Computed values

formula	symmetry	system	theory	result	lab value
Pd₂CuAs₆	Pca2₁	-	DFT (r2SCAN)	volume per atom 18.0 Å³/atom	-
LiBi₃O₈	P2	-	DFT (r2SCAN)	volume per atom 12.8 Å³/atom	-
Ag₃TaSe₄	P-43m	-	r2SCAN+rVV10	total magnetic moment per atom 0.00 μB/atom	-
Zr₂O₂Te	P-3m1	(20-21) surface plane	DFT (r2SCAN)	γ_surf 0.25 J m⁻²	-
divanadium trioxide	C2/c	-	hybrid DFT (HSE06)	maximum magnetic moment on an individual atom 1.48 Bohr magnetons; magnetization 0.00 T; E(lowest non-FM order) − E(FM) -26 meV per magnetic atom	ordered moment 1.2 μB (monoclinic, for V, antiferromagnetic phase)
ScZr₃N₄	Pm-3m	-	DFT (PBEsol)	volume per atom 11.6 Å³/atom	-
Ba4RuO6	I4/mmm	-	DFT (r2SCAN)	crystallographic density Dx 6.43 g cm⁻³; signed distance to the hull of all other phases (positive above) 0 meV atom⁻¹; cohesive energy per atom 5.33 eV/atom; electronic DOS g(EF) 0.15 per eV per atom	-
dialuminum tritelluride	Cmc2₁	carriers: holes	hybrid DFT (HSE06)	smallest eigenvalue of the HSE06 hole effective mass tensor 0.29 m₀; largest principal hole effective mass (HSE06) 3.20 m₀; assured hole DOS mass mdh calculated with the HSE06 hybrid functional 0.78 m₀; p-type Fermi surface complexity factor calculated with the HSE06 hybrid functional 1.5; assured hole Fermi surface complexity factor (HSE06) 1.5; min[E_VB1(k) − E_VB2(k)] for the top two valence bands near the VBM (HSE06) 0.12 eV	-
pyrochlore Hg₂Ru₂O₇	-	-	DFT (r2SCAN)	crystallographic density Dx 8.89 g cm⁻³; signed distance to the hull of all other phases (positive above) -59 meV atom⁻¹; cohesive energy per atom 3.90 eV/atom	-
CsCu2NbSe2S2	P-4	-	hybrid DFT (HSE06)	calculated minimum vertical gap between the valence and conduction bands 2.65 eV	-
W₂Au₂C	R-3m	-	DFT (r2SCAN)	crystallographic density Dx 17.92 g cm⁻³; signed distance to the hull of all other phases (positive above) 189 meV atom⁻¹; cohesive energy per atom 5.96 eV/atom; electronic DOS g(EF) 0.37 per eV per atom	-
PbCd₂S₃	P-3m1	-	r2SCAN+rVV10	ΔEf -0.71 eV/atom	-
SrCaO₂	P4/mmm	-	DFT (r2SCAN)	elastic shear modulus 68 GPa; Young modulus 168 GPa	-
Sr2Si5N8	Pnma	-	hybrid DFT (HSE06)	calculated Eg 4.52 eV	Sr2Si5N8 (Pmn21): optical gap 4.4 eV (approximate, reflection spectrum)
PrOsSi	Pnma	-	DFT (r2SCAN)	elastic shear modulus 54 GPa; Young modulus 143 GPa	-
Ba₅In₃HfTa₃O₁₈	P-1	-	DFT (r2SCAN)	total magnetic moment per atom 0.00 μB/atom	-